Computed values

A surface Co atom (bonded to 9 Co, and to Cl of the adsorbate; 0.1 Å above the adsorbate-free surface's top heavy atom; one of 6 alike) beside the adsorbed product of the step SiH2Cl* → SiH2* + Cl* (earlier: SiH2Cl2 dissociates at its bond to Cl) on clean Co(0001) (surface coverage 1.19 nm⁻²) was studied in PBEsol ΔSCF on r²SCAN+rVV10 geometries (remark: its lab check passed, but had no case like this; its calibration, in a metal, may not carry over; the product may have lower forms; about the mean of a spin-split line), where its Co 2p3/2 binding energy (referenced to the Fermi level, calibrated to one measured line) equals 778.17 eV.